Computed values

compound & space group & system & theory & remark & result \\
\hline
amorphous Ga-Zn oxide (Ga:Zn = 5:1) & - & Ga atom (with a share of the trapped electrons; neighbours O at 1.84, 1.91 and 1.97 Å; nearest metal Ga at 2.48 Å; 2.69 Å from the defect) at interstitial H (charge -1; as a hydroxyl; nearest metals Ga at 2.4 Å, Ga at 2.5 Å, Ga at 2.5 Å, Ga at 2.7 Å and Ga at 2.9 Å) & r2SCAN & a learned potential made the glass; metals trap two of the electrons; includes a lasting rearrangement of the glass & change in atomic-sphere s occupancy Δn$_{s}$ (same atom, with the defect minus without) 0.08 \\
rhombohedral BaTiO$_{3}$ & - & interstitial Mo atom (Mo$_{i}$), Δμ$_{i}$ = 0 for all elements, relative to the elemental phases & rev-vdW-DF2 with HSE06 band edges & a lower state may be missing; an unsure finite-size correction; the guest may have taken a host atom's site; not checked against measurements & formation energy with the Fermi level at midgap 2.71 eV; ground-state defect charge for E$_{F}$ − E$_{V}$ = E$_{g}$/2 6 e \\
pristine (111) facet of bixbyite-phase Y$_{2}$O$_{3}$ & - & etch step *OH + *OH → *O + H2O(g) (H2O forming from OH and a neighbouring OH; once the site has reacted with 2 HCl), simulation cell of 1.94 nm² & rev-vdW-DF2//r2SCAN+rVV10 & not checked against measurements; the initial surface may have a lower form & reaction energy for infinitely separated products 3.26 eV; reaction energy, products adsorbed (before desorption) 1.99 eV \\
ordered Ga$_{0.875}$Al$_{0.125}$As & F$\bar{4}$3m & Pb replacing Al (Pb$_{Al}$), ordered alloy, elemental reference states for all atomic chemical potentials & HSE06 & not checked against measurements & formation energy with the Fermi level at midgap 2.05 eV; ground-state defect charge for E$_{F}$ − E$_{V}$ = E$_{g}$/2 1 e; E$_{f}$(q = +1, E$_{F}$ = E$_{VBM}$) 1.31 eV; E$_{f}$(q = 0, E$_{F}$ = E$_{VBM}$) 2.75 eV \\
amorphous oxide with a metal composition of In:Ga:Zn = 3:1:2 & - & O atom (of those within 4 Å) whose 1s level changes most at an O vacancy (charge 0) & LAK with a full core hole on r2SCAN geometries & such values missed their lab check; a learned potential made the glass; some sites may ionize in a larger cell; some sites include a lasting rearrangement of the glass & 24-site average of the O K-shell photoabsorption threshold E$_{th}$ (0.25 Mb crossing, 1 eV smearing, calibrated to the experimental ZnO peak position) 531.53 eV; lowest site-resolved O K-edge NEXAFS onset (24 sites, threshold of 0.25 Mb, spectra broadened by 1 eV and calibrated to the experimental peak of ZnO) 530.61 eV; O K-edge onset (σ = 0.25 Mb, 1 eV broadening, calibrated to expt. ZnO peak, max. of 24 sites) 532.52 eV; O K-edge onset std. dev. (1σ, 24 sites) 0.50 eV; average O K-edge XAS onset for the 5 atoms with 3 In and 1 Zn nearest neighbors (σ$_{abs}$ = 0.25 Mb, 1 eV broadening, calibrated against the measured peak of ZnO) 531.14 eV; O K-edge onset for O bonded to 1 In + 1 Ga + 2 Zn (σ = 0.25 Mb, 1 eV broadening, calibrated to expt. ZnO peak, avg. of 5 sites) 531.69 eV \\
defect complex of N_O and H near the interface of amorphous Al$_{2}$O$_{3}$ on amorphous InGaZnO$_{4}$ & - & 2.7 Å deep in a-InGaZnO$_{4}$, measured from interface 2 & r2SCAN & one site in one model; shallow levels aren't counted; the passivant doesn't stay bonded at the defect; a nearby site is lower; a lower state of another sort isn't counted; includes a wider rearrangement of the stack; a more oxidized form may be more stable; its depth differs with its charge & preferred charge state for a Fermi level at the valence band top of amorphous InGaZnO$_{4}$ 6 e \\
amorphous oxide with a metal composition of In:Ga:Zn = 1:4:1 & - & H atom (neighbours Ga at 1.68 Å (which has 4 O), In at 2.02 Å (5 O); nearest O at 2.60 and 2.85 Å) at an O vacancy holding one H (charge 0; as H on metal; the missing O was bonded to 1 In, 1 Ga and 1 Zn; nearest metals In at 1.9 Å, Ga at 1.9 Å, Zn at 2.3 Å, Ga at 3.5 Å and Ga at 3.7 Å) & HSE06 on r2SCAN geometries & not checked against measurements; a learned potential made the glass; it may ionize in a larger cell; this form is never the stable one in HSE06 & isotropic hyperfine coupling a$_{iso}$(¹H) 48 MHz; ¹H hyperfine coupling tensor principal component (smallest in magnitude) 41.0 MHz; ¹H HFCC (intermediate-magnitude principal component) 41.4 MHz; largest-magnitude principal value of the ¹H hyperfine tensor 61.4 MHz \\
cubic diamond (C) & - & Mn on C's site, charge 0, spin 1/2, about D2d symmetry, nucleus: Mn with 12 C at 1.76 to 2.57 Å, part of the defect and with the most spin & HSE06 & not checked against measurements & nuclear quadrupole coupling constant of ⁵⁵Mn 80.2 MHz; EFG asymmetry (V$_{xx}$ − V$_{yy}$)/V$_{zz}$ 0.00 \\